Computed values

PET-MAD-S 1.6 (machine-learned potential) predicts that Ca2N2S [C2/c, monoclinic] has a volume per atom of 17.6 Å^3/atom.
PET-OMat-S (machine-learned potential) gives the (100) surface of CsGaH4 [Pnma] (14.8 Å film) (remark: doubtful: the cells may differ in a second way, such as a distortion that only some of them made, so their differences needn't come from the stated change) a surface energy of 0.10 J m⁻².